Task: estimate the DFT (PBEsol) result for a neutral Ga vacancy in FeInGaO4 [Imma] (28-atom cell, from the pure elements).
Answer: defect formation energy 2.83 eV

Q: What does r2SCAN+D3(BJ) give for a neutral interstitial H atom in SnPtSSe$_3$ [P3m1] (supercell size: 24 atoms, reference: pure elements)?
A: The defect formation energy is 0.59 eV.